{"compound": "Ca₂ZnGe₃ (calcium zinc germanide)", "space_group": "P6₃/mmc", "method": "r²SCAN", "compression modulus [GPa]": 56}